Calculated properties

CeV4O12 in #125; hybrid DFT (HSE06); calculated Eg^dir: 3.06 eV